First-principles data

tetragonal Cu1 Ga1 Pd2 (space group P4/mmm), (001)-plane biaxial strain: -1.6% by DFT (r2SCAN) → out-of-plane strain normal to (001) 2.240 %
Ruddlesden-Popper Sr2TiO4 (space group I4/mmm), +1.5% biaxial strain in the (001) plane by DFT (PBEsol) → out-of-plane strain normal to (001) -0.968 %
tetragonal C2 Os1 U2 (space group I4/mmm), (001)-plane biaxial strain: +1.2% by DFT (PBEsol) → out-of-plane strain normal to (001) -0.630 %
MnNi2As (space group P4/mmm), -2.4% biaxial strain in the (001) plane by DFT (PBEsol) → out-of-plane strain normal to (001) 2.273 %
tetragonal Ag1 In2 Mn1 Te4 (space group I-42m), (001)-plane biaxial strain: +1.5% by DFT (PBEsol) → out-of-plane strain normal to (001) -2.329 %
Hf3ZrO8 (space group I-42m), -1% biaxial strain in the (001) plane by DFT (r2SCAN) → out-of-plane strain normal to (001) 0.476 %
Y4LuP5 (space group I4/m), +1% biaxial strain in the (001) plane by DFT (r2SCAN) → out-of-plane strain normal to (001) -0.292 %
tetragonal Ag1 Nb1 O4 Zn1 (space group I-4), (001)-plane biaxial strain: -1.5% by hybrid DFT (HSE06) → out-of-plane strain normal to (001) 2.030 %